Computed values

PBEsol gives Al-site W impurity at the edge dislocation (b = 1/2⟨110⟩) in cubic Al [Fm-3m] (slip vector 1/2⟨110⟩ on (111), line sense along ⟨112⟩, one defect per 9.8 Å of dislocation length) a d_NN(W) at the dislocation core of 2.69 Å, a q_Löwdin(W) at the dislocation core of 0.04 e, a distance from the dislocation core center to the most stable site of 4.7 Å and an excess Voronoi cell volume at its preferred segregation site in the solute-free core of -2.4 %. r2SCAN predicts that Lomer edge dislocation with an W interstitial in cubic Si [Fd-3m] (Burgers vector 1/2⟨110⟩, line along ⟨110⟩, glide plane (001), core structure: 5/7 ring, one defect per 15.4 Å of line) (remark: the crystal between the cell's cores is strongly sheared) has a nearest-neighbour distance of W in the bulk, charge state 0 of 2.44 Å, a Lowdin charge of W, bulk defect in charge state 0 of 0.04 e and a bulk defect relaxation volume (q = 0) of 2.5 Å3.